First-principles data

r²SCAN (on a learned potential's structures, which DFT didn't relax again where its forces were small, with any size correction from that potential's own relaxations) gives La2Ti3O9 [P2/m, no. 10] a diffusion barrier of interstitial copper along the most favourable path of 0.4 eV. r²SCAN (on a learned potential's structures, which DFT didn't relax again where its forces were small, with any size correction from that potential's own relaxations) predicts that AlCrV2O6 [R3] (ion: Cu, by: interstitial, directions: 1) has a diffusion barrier of interstitial copper along the most favourable path of 1.88 eV. r²SCAN+U+rVV10 (on a learned potential's structures, which DFT didn't relax again where its forces were small, with any size correction from that potential's own relaxations) predicts that Y2V2Si3O12 [I-42d, no. 122] has a diffusion barrier of interstitial copper along the most favourable path of 3.73 eV. r²SCAN (on a learned potential's structures, which DFT didn't relax again where its forces were small, with any size correction from that potential's own relaxations) gives CeTh3O8 [I-43m, no. 217] (ion: Cu, by: interstitial, directions: 1) a diffusion barrier of interstitial copper along the most favourable path of 2.92 eV. r²SCAN (on a learned potential's structures, which DFT didn't relax again where its forces were small, with any size correction from that potential's own relaxations) gives Mn5O8 [C2/m, no. 12] (ion: Cu, by: interstitial, directions: 1) (remark: here with no correction for the supercell's size) a diffusion barrier of interstitial copper along the most favourable path of 0.27 eV. r²SCAN (on a learned potential's structures, which DFT didn't relax again where its forces were small, with any size correction from that potential's own relaxations) gives MgGeN2 [I-42d, no. 122] (ion: Cu, by: interstitial, directions: 1) a diffusion barrier of interstitial copper along the most favourable path of 0.92 eV. r²SCAN (on a learned potential's structures, which DFT didn't relax again where its forces were small, with any size correction from that potential's own relaxations) predicts that Ba3Sc2Te2O12 [P42/mcm, no. 132] (remark: here with no correction for the supercell's size) has a diffusion barrier of interstitial copper along the most favourable path of 0.44 eV. r²SCAN (on a learned potential's structures, which DFT didn't relax again where its forces were small, with any size correction from that potential's own relaxations) gives Mg3MoO6 [R3] (ion: Cu, by: interstitial, directions: 1) a diffusion barrier of interstitial copper along the most favourable path of 0.51 eV. r²SCAN (on a learned potential's structures, which DFT didn't relax again where its forces were small, with any size correction from that potential's own relaxations) predicts that Zr3GeO8 [I-42m] has a diffusion barrier of interstitial copper along the most favourable path of 1.17 eV. r²SCAN (on a learned potential's structures, which DFT didn't relax again where its forces were small, with any size correction from that potential's own relaxations) predicts that TiSi2O6 [C2/c, no. 15] (ion: Cu, by: interstitial, directions: 1) has a diffusion barrier of interstitial copper along the most favourable path of 0.88 eV. r²SCAN (on a learned potential's structures, which DFT didn't relax again where its forces were small, with any size correction from that potential's own relaxations) gives CaHf2O5 [Cmcm, no. 63] (ion: Cu, by: interstitial, directions: 1) a diffusion barrier of interstitial copper along the most favourable path of 1.12 eV. r²SCAN (on a learned potential's structures, which DFT didn't relax again where its forces were small, with any size correction from that potential's own relaxations) predicts that SiO2 [Ibam, no. 72] has a diffusion barrier of interstitial copper along the most favourable path of 0.25 eV. r²SCAN (on a learned potential's structures, which DFT didn't relax again where its forces were small, with any size correction from that potential's own relaxations) gives CoAl3O6 [Ia-3] (ion: Cu, by: interstitial, directions: 1) a diffusion barrier of interstitial copper along the most favourable path of 1.50 eV. r²SCAN (on a learned potential's structures, which DFT didn't relax again where its forces were small, with any size correction from that potential's own relaxations) predicts that Mg2Ti3O8 [P4332, no. 212] (ion: Cu, by: interstitial, directions: 1) has a diffusion barrier of interstitial copper along the most favourable path of 2.37 eV. r²SCAN (on a learned potential's structures, which DFT didn't relax again where its forces were small, with any size correction from that potential's own relaxations) predicts that bixbyite Al2O3 [Ia-3, no. 206] (ion: Cu, by: interstitial, directions: 1) has a diffusion barrier of interstitial copper along the most favourable path of 1.79 eV. r²SCAN (on a learned potential's structures, which DFT didn't relax again where its forces were small, with any size correction from that potential's own relaxations) gives Ca3ZnO4 [I-43m, no. 217] (ion: Cu, by: interstitial, directions: 1) (remark: here with no correction for the supercell's size) a diffusion barrier of interstitial copper along the most favourable path of 3.27 eV. r²SCAN (on a learned potential's structures, which DFT didn't relax again where its forces were small, with any size correction from that potential's own relaxations) predicts that Lu2Mg3O6 [Fddd, no. 70] (ion: Cu, by: interstitial, directions: 1) has a diffusion barrier of interstitial copper along the most favourable path of 4.06 eV. r²SCAN+U (on a learned potential's structures, which DFT didn't relax again where its forces were small, with any size correction from that potential's own relaxations) predicts that fresnoite-type K2V3O8 (ion: Cu, by: interstitial, directions: 1) has a diffusion barrier of interstitial copper along the most favourable path of 1.13 eV. r²SCAN (on a learned potential's structures, which DFT didn't relax again where its forces were small, with any size correction from that potential's own relaxations) gives Ba12Zr9Mo2O36 [Cmmm, no. 65] (ion: Cu, by: interstitial, directions: 1) a diffusion barrier of interstitial copper along the most favourable path of 4.47 eV. r²SCAN (on a learned potential's structures, which DFT didn't relax again where its forces were small, with any size correction from that potential's own relaxations) predicts that SmPaO4 [I41/amd, no. 141] (remark: here with no correction for the supercell's size) has a diffusion barrier of interstitial copper along the most favourable path of 2.17 eV. r²SCAN (on a learned potential's structures, which DFT didn't relax again where its forces were small, with any size correction from that potential's own relaxations) gives CaAs2O6 [P-31m, no. 162] (ion: Cu, by: interstitial, directions: 1) a diffusion barrier of interstitial copper along the most favourable path of 0.14 eV. r²SCAN (on a learned potential's structures, which DFT didn't relax again where its forces were small, with any size correction from that potential's own relaxations) predicts that Mg9In2O12 [C2/m] (ion: Cu, by: interstitial, directions: 1) has a diffusion barrier of interstitial copper along the most favourable path of 2.86 eV. r²SCAN (on a learned potential's structures, which DFT didn't relax again where its forces were small, with any size correction from that potential's own relaxations) predicts that ThB2O5 [P21/c, no. 14] (ion: Cu, by: interstitial, directions: 1) has a diffusion barrier of interstitial copper along the most favourable path of 2.96 eV. PBEsol (on a learned potential's structures, which DFT didn't relax again where its forces were small, with any size correction from that potential's own relaxations) predicts that BeScAlO4 [Pnma, no. 62] (ion: Cu, by: interstitial, directions: 1) has a diffusion barrier of interstitial copper along the most favourable path of 0.99 eV. r²SCAN (on a learned potential's structures, which DFT didn't relax again where its forces were small, with any size correction from that potential's own relaxations) gives ordered Ga1.5Al0.5O3 [R3, no. 146] a diffusion barrier of interstitial copper along the most favourable path of 1.17 eV. r²SCAN (on a learned potential's structures, which DFT didn't relax again where its forces were small, with any size correction from that potential's own relaxations) predicts that HfO2 [Pbca, no. 61] (ion: Cu, by: interstitial, directions: 1) has a diffusion barrier of interstitial copper along the most favourable path of 1.88 eV. r²SCAN (on a learned potential's structures, which DFT didn't relax again where its forces were small, with any size correction from that potential's own relaxations) gives Sm2O2(CO3) [Cmcm, no. 63] a diffusion barrier of interstitial copper along the most favourable path of 2.16 eV. r²SCAN (on a learned potential's structures, which DFT didn't relax again where its forces were small, with any size correction from that potential's own relaxations) predicts that thortveitite-type Sc2Si2O7 (ion: Cu, by: interstitial, directions: 1) has a diffusion barrier of interstitial copper along the most favourable path of 0.61 eV. r²SCAN+U (on a learned potential's structures, which DFT didn't relax again where its forces were small, with any size correction from that potential's own relaxations) predicts that Ni3Mn3V4O16 [C2, no. 5] has a diffusion barrier of interstitial copper along the most favourable path of 0.83 eV. r²SCAN (on a learned potential's structures, which DFT didn't relax again where its forces were small, with any size correction from that potential's own relaxations) predicts that Ca3Sc4O9 [C2/m, no. 12] (ion: Cu, by: interstitial, directions: 1) has a diffusion barrier of interstitial copper along the most favourable path of 1.76 eV. r²SCAN (on a learned potential's structures, which DFT didn't relax again where its forces were small, with any size correction from that potential's own relaxations) predicts that BaTcO3 [P63/mmc, no. 194] (ion: Cu, by: interstitial, directions: 1) has a diffusion barrier of interstitial copper along the most favourable path of 2.82 eV. r²SCAN (on a learned potential's structures, which DFT didn't relax again where its forces were small, with any size correction from that potential's own relaxations) predicts that Nd2Ti3O9 [Cm, no. 8] (ion: Cu, by: interstitial, directions: 1) has a diffusion barrier of interstitial copper along the most favourable path of 4.15 eV.